Simulation summary

r2SCAN run on BaGeN₂ (Cmce) finished: electrons per atom (filled shells, Ba 5p) = 5.9, band centre from the valence band top (filled shells, Ba 5p) = -12.04 eV, electrons per atom (filled shells, Ge 4s) = 1.0, band centre from the valence band top (filled shells, Ge 4s) = -10.43 eV, electrons per atom (filled shells, Ge 4p) = 1.3, band centre from the valence band top (filled shells, Ge 4p) = -3.72 eV
r²SCAN+rVV10 run on Cs₃Sb₂I₆Cl₃ (P3̄m1) finished: electrons per atom (filled shells, Cs 5p) = 6.0, band centre from the valence band top (filled shells, Cs 5p) = -7.84 eV, electrons per atom (filled shells, Sb 5s) = 1.9, band centre from the valence band top (filled shells, Sb 5s) = -8.18 eV, electrons per atom (filled shells, Sb 5p) = 2.3, electrons per atom (filled shells, I 5p) = 5.4
r2SCAN run on La₆PtAg (I4/mmm) finished: electrons per atom (filled shells, La 5d) = 2.2, band centre from the Fermi level (filled shells, La 5d) = -1.24 eV, electrons per atom (filled shells, La 4f) = 0.1, band centre from the Fermi level (filled shells, La 4f) = -1.09 eV, electrons per atom (filled shells, Pt 5d) = 8.9, band centre from the Fermi level (filled shells, Pt 5d) = -3.20 eV
r²SCAN+rVV10 run on C₁₄H₁₀CdN₆O₆ (C2/c) finished: electrons per atom (filled shells, Cd 4d) = 10, band centre from the valence band top (filled shells, Cd 4d) = -6.23 eV, electrons per atom (filled shells, C 2p) = 2.6, band centre from the valence band top (filled shells, C 2p) = -5.09 eV, electrons per atom (filled shells, O 2p) = 4.5, band centre from the valence band top (filled shells, O 2p) = -3.01 eV
r2SCAN run on CeFe₄Al₈ (I4/mmm) finished: electrons per atom (filled shells, Al 3p) = 2.2, band centre from the Fermi level (filled shells, Al 3p) = -3.65 eV
r²SCAN+U run on MnFeTi2O6 (P1) finished: electrons per atom (filled shells, O 2p) = 5.0, band centre from the valence band top (filled shells, O 2p) = -4.03 eV
r2SCAN run on Ba₂ScTaS₆ (P2₁/c) finished: electrons per atom (filled shells, Ba 5p) = 6.0, band centre from the valence band top (filled shells, Ba 5p) = -11.98 eV, electrons per atom (filled shells, Sc 3d) = 1.7, electrons per atom (filled shells, Ta 5d) = 3.5, electrons per atom (filled shells, S 3p) = 4.9, band centre from the valence band top (filled shells, S 3p) = -2.03 eV
r²SCAN+U run on VO₂ (P1) finished: electrons per atom (filled shells, V 3d) = 2.9, band centre from the valence band top (filled shells, V 3d) = -3.74 eV, electrons per atom (filled shells, O 2p) = 4.9, band centre from the valence band top (filled shells, O 2p) = -4.18 eV